CH3CH(CH3)OH(ads) → CH3CH(CH3)O(ads) + H(ads) on Ru(0001) at a C2H5 precoverage of 4.9 nm⁻², 1.02 nm² cell / RPBE//rev-vdW-DF2 (remark: the layer has a lower arrangement that the search missed; the search may have missed a lower arrangement of the layer; the reactant is unbound in this method, so this means little) / activation barrier from the adsorbed reactant: 0.75 eV
CCHC* dissociation into CHC* and C* on Rh(111) with 4.0 preadsorbed C atoms per nm², 1.01 nm² cell / rev-vdW-DF2 (remark: this method missed its lab check on clean surfaces' barriers; the layer rearranges into a higher form than its reference, and a lower one may exist) / activation barrier from the adsorbed reactant: 1.44 eV / reverse activation barrier from the separately adsorbed products: 0.87 eV / energy of the transition state less that on the clean surface, both relative to the gas: 0.88 eV
Mo(CH2CHCHCH2)3(ads) → Mo(CH2CHCHCH2)2(CH2CHCHCH)(ads) + H(ads) on Mo(110) at a CH2CHCHCH2 precoverage of 1.7 nm⁻², 1.75 nm² cell / optB88-vdW//rev-vdW-DF2 (remark: the same calculation in rev-vdW-DF2 missed its lab check on clean surfaces' barriers) / activation barrier from the adsorbed reactant: 0.20 eV
CH3CC* → CH2CC* + H* on Co/Si-terminated CoSi2(110) / RPBE//rev-vdW-DF2 / activation barrier from the adsorbed reactant: 1.41 eV
CH3C(CH2)N(ads) → CH3C(CH)N(ads) + H(ads) on NiSi(010) (Ni/Si termination, b < a < c) / rev-vdW-DF2 (remark: this method missed its lab check) / activation barrier from the adsorbed reactant: 1.15 eV
reaction Hf(cyclo[CCHCHCHCH])Cp(NH)* → Hf(cyclo[CCHCHCHCH])(NH)* + (Cp)* on Hf/N-terminated HfN(100) / r²SCAN+rVV10//rev-vdW-DF2 (remark: the same calculation in rev-vdW-DF2 missed its lab check) / activation barrier from the adsorbed reactant: 0.76 eV
OC(O)CC(O)O(ads) → CC(O)O(ads) + CO2(ads) on Ir(100) / r²SCAN+rVV10//rev-vdW-DF2 (remark: the same calculation in rev-vdW-DF2 missed its lab check) / activation barrier from the adsorbed reactant: 1.27 eV
the reaction CH3C* → CH3* + C* on Al/Cu-terminated θ-CuAl2(101) / optB88-vdW//rev-vdW-DF2 (remark: the same calculation in rev-vdW-DF2 missed its lab check) / activation barrier from the adsorbed reactant: 1.44 eV
elementary step Al(C2H5)2I* → Al(C2H5)I* + C2H5* over Al/Cu-terminated η2-CuAl(001) with lattice axes ordered b < c < a / RPBE//rev-vdW-DF2 / activation barrier from the adsorbed reactant: 0.10 eV / energy of the transition state relative to the gas-phase reactant: -0.59 eV
Al(C2H5)3(a) → Al(C2H5)2(a) + C2H5(a), RuAl(110), Al/Ru termination / RPBE//rev-vdW-DF2 / activation barrier from the adsorbed reactant: 0.31 eV / energy of the transition state relative to the gas-phase reactant: -0.25 eV
elementary step AlH3Br* → AlH2Br* + H* on D0₂₃-type ZrAl3(110) with Al termination / RPBE//rev-vdW-DF2 / activation barrier from the adsorbed reactant: 0.06 eV
Ni(CH2CHCH2)2* → Ni(CH2CHCH2)* + CH2CHCH2* on Al/Ni-terminated NiAl(110) with 22.4 Ni/nm² preadsorbed, 0.94 nm² cell / r²SCAN+rVV10//rev-vdW-DF2 (remark: the same calculation in rev-vdW-DF2 missed its lab check on clean surfaces' barriers; the surface itself rearranges; may include the slab's own magnetism; the layer rearranges into a higher form than its reference, and a lower one may exist; an adsorbed state may be short-lived; the barrier may be too high, as the path starts above the reactants' lowest state; the saddle has no imaginary mode on a rigid slab; the saddle is mainly another motion than the bond's breaking) / activation barrier from the adsorbed reactant: 0.42 eV
decomposition of surface-bound CF4 to surface-bound CF3 and fluorine adatom on Pt(111) / rev-vdW-DF2 (remark: this method missed its lab check; the program warned about an electronic state) / activation barrier from the adsorbed reactant: 2.53 eV / energy of the transition state relative to the gas-phase reactant: 2.37 eV
elementary step SiI3CH3* → CH3* + SiI3* over the Si termination of hexagonal MoSi2(10-11) / optB88-vdW//rev-vdW-DF2 (remark: the same calculation in rev-vdW-DF2 missed its lab check) / activation barrier from the adsorbed reactant: 1.60 eV / energy of the transition state relative to the gas-phase reactant: 0.76 eV
surface step Si3H8* → SiH3SiH2* + SiH3* on Si-terminated C54-TiSi2(111) with a preadsorbed CH3CH(CH3)O coverage of 4.4 nm⁻², 1.36 nm² cell / optB88-vdW//rev-vdW-DF2 (remark: the same calculation in rev-vdW-DF2 missed its lab check on clean surfaces' barriers; the surface itself rearranges; the layer rearranges into a lower form than its reference; an adsorbed state may be short-lived; it may split as it lands; the layer has a lower arrangement that the search missed; the saddle has no imaginary mode on a rigid slab; counts from the reactant's rearranged layer; the top may be too high, as its layer is in a higher form than the reactant's; the search may have missed a lower arrangement of the layer) / activation barrier from the adsorbed reactant: 2.61 eV
CNH2_ads → CNH_ads + H_ads on aluminum-terminated Ni2Al3(10-11) / optB88-vdW//rev-vdW-DF2 (remark: the same calculation in rev-vdW-DF2 missed its lab check) / activation barrier from the adsorbed reactant: 1.68 eV